Computed values

Compound  Symmetry  Method  Remark  net magnetization [μB per atom]
NiPS3  C2/m  PBE+D3(BJ)  not the ground state  0.4
ordered Hf0.5Ti0.5VO4  P1  SCAN  -  0.2